ωB97M-V/SMD//B3LYP-D4 predicts that the aqueous cleavage of the Zn-O bond of Zn(OH)(H2O)2-OIn(OH)2(H2O) (a cluster model of an oxide of In, Ga, Zn or Sn, such as IGZO or ITO) by water (hydrolyzed in pure water, 3 more waters included explicitly) (remark: this method missed its lab check; the metal has fewer neighbors than in many solids, so may react far more easily than its film; the metal may hold too few waters; ωB97M-V's barriers on metals are below measured ones; forms with a further bridge, which can be much lower, were left out) has a gas-phase electronic component of the free-energy barrier at 25 °C of 94.3 kJ/mol, a continuum solvation correction ΔΔG_solv to the free-energy barrier at 25 °C of -60.9 kJ/mol, a vibrational zero-point term in the activation Gibbs energy at T = 25 °C of -0.1 kJ/mol, a thermal enthalpy correction to ΔG‡ (excluding ZPE) at 25 °C of -0.3 kJ/mol and a −TΔ‡S (25 °C) of 0.7 kJ/mol.